At the DFT (r2SCAN) level, C on B's site in h-BN (space group P63/mmc) (at the measured lattice, charge -1) (remark: such values missed their lab check, which had only other elements) shows an initial-state B 1s core-level binding-energy shift relative to the perfect crystal, averaged over 6 atoms 2.5 Å from the defect center of -1.09 eV and an initial-state B 1s core-level binding-energy shift relative to the perfect crystal, averaged over 2 atoms 3.3 Å from the defect center of -0.69 eV.